Simulation summary

Q: What does DSH give for Cs2H2S in I4/mmm?
A: The computed bandgap is 4.58 eV.